Calculated properties

HF₂⁻-mediated Si–O bond breaking with NH₄⁺ participation in the SiO₂ model compound SiF₃-OSi(OH)₃ in water (3 additional explicit water molecules, 1 M preassociated etchant, associative pathway) was studied in LC-ωPBE-D3(BJ)/SMD//B3LYP-D4 (remark: this method missed its lab check), where its Gibbs free energy of activation ΔG‡ at 25 °C for the greatest climb from the reactants or any previously reached minimum equals 23.8 kJ mol⁻¹ and its log₁₀(k_TST/s⁻¹) per bond (25 °C, [preassociated etchant] = 1 M) equals 8.6.
Within DFT (r2SCAN), an O atom (bonded to 2 In and 1 Zn; to 1 In and 2 Zn without the defect; 2.36 Å from the defect) at interstitial H (charge -1; as H on metal; nearest metals Zn at 1.6 Å, In at 2.1 Å, In at 2.3 Å, Zn at 2.6 Å and Zn at 3.1 Å) in non-crystalline In-Zn oxide of metal composition In:Zn = 1:1 (remark: not checked against measurements; a learned potential made the glass; usually not the lowest form at this charge; includes a lasting rearrangement of the glass; without the cell's charged background, about 0.2 eV higher per unit of positive charge; with the core hole its sign may differ) is found to have an initial-state ΔBE(O 1s) vs. the O mean in the defect-free film of -0.03 eV and an O 1s binding energy shift without final-state effects, relative to the same atom in the absence of the defect of 0.15 eV.